Simulation summary

formula, symmetry, case, theory, remark, ΔE_sub [eV]
Pb₃SnSe₃Te, #38, "Pb-site Ga (next to 4 Se and 2 Te), site fraction 1/12", PBEsol, -, 0.70
Ag₅Cu₃, #25, "Ag-site Au (next to 7 Ag and 6 Cu), site fraction 1/20", r²SCAN, -, -0.38
K₂SCl₆, #225, "Cl-site O, site fraction 1/24", MACE-MPA-0 (machine-learned potential), -, -1.36
dizirconium silicide (Zr₂Si), #140, "Zr-site W, site fraction 1/16", HSE06, doubtful: it includes the strain energy of another functional's geometry, 1.20
Ba₂ZnO₃, #15, "Zn-site Pd, site fraction 1/4", r²SCAN, -, 3.18
W₆IrCo, #200, "Ir-site Au, site fraction 1/4", r²SCAN, doubtful: it includes the strain energy of another functional's geometry, 1.62
layered perovskite strontium orthotitanate, -, "Ti-site Ta, site fraction 1/9", LDA, doubtful: it includes the strain energy of another functional's geometry, 0.84
AsTe₂, #12, "Te-site Cl (3-fold site), site fraction 1/24", PBEsol, -, -0.74